Calculated properties

When Ir2Te [P63/mmc] is calculated with r2SCAN, the D(E) averaged from about 0.2 eV below to about 0.2 eV above EF is 0.850 states/eV per atom, the GH is 61.76 GPa, the E_Hill is 167.9 GPa, the single-crystal elastic constant C11 is 273.0 GPa, the single-crystal elastic constant C12 is 169.4 GPa and the single-crystal elastic constant C13 is 156.7 GPa.
When BaBiCuTe3 [Cmcm] is calculated with HLE16, the CBM effective mass is 0.21 m₀.
We ran r2SCAN on Cr3Se4 [R-3] and found that its D(E) averaged from about 0.4 eV below to about 0.4 eV above EF is 0.692 states/eV per atom.
When Fe5Co3B8 [Cm] is calculated with r2SCAN (remark: doubtful), the net magnetization is 0.5 μ_B/atom.